Computed values

gaseous PCl4⁺ (singlet, cation of: phosphorus tetrachloride) was studied in ωB97X-D3(BJ), where its energy of zero-point vibrations equals 0.227 eV, its harmonic wavenumber of the lowest-frequency vibration equals 173 cm⁻¹ and its maximum harmonic wavenumber ν̃_max equals 691 cm⁻¹.
Within ωB97X-D3(BJ), gaseous GaMe2(SMe) (name: (methanethiolato)dimethylgallium) is found to have an energy of zero-point vibrations of 3.029 eV.
gaseous Ru(CO)(PF3)⁺ (doublet, cation of: carbonyl(trifluorophosphine)ruthenium) was studied in ωB97X-D3(BJ), where its energy of zero-point vibrations equals 0.538 eV, its harmonic wavenumber of the lowest-frequency vibration equals 31 cm⁻¹ and its maximum harmonic wavenumber ν̃_max equals 2216 cm⁻¹.
Within ωB97X-D3(BJ), gaseous PH⁻ (doublet, anion of: phosphorus monohydride) is found to have an energy of zero-point vibrations of 0.142 eV and a harmonic vibrational frequency of 2298 cm⁻¹.
Within ωB97X-D3(BJ), gaseous TaH2Cl⁺ (doublet, cation of: chlorodihydridotantalum) is found to have an energy of zero-point vibrations of 0.382 eV.
Within ωB97X-D3(BJ), gaseous BCl2(NHtBu) (name: (tert-butylamino)dichloroborane) is found to have an energy of zero-point vibrations of 4.012 eV.
gaseous ScH2(OH)⁻ (doublet, anion of: dihydrido(hydroxo)scandium) was studied in ωB97X-D3(BJ), where its energy of zero-point vibrations equals 0.535 eV, its harmonic wavenumber of the lowest-frequency vibration equals 139 cm⁻¹ and its maximum harmonic wavenumber ν̃_max equals 3982 cm⁻¹.
Within ωB97X-D3(BJ), gaseous SnClBr3⁺ (doublet, cation of: tribromochlorotin) is found to have an energy of zero-point vibrations of 0.103 eV, a harmonic wavenumber of the lowest-frequency vibration of 55 cm⁻¹ and a maximum harmonic wavenumber ν̃_max of 450 cm⁻¹.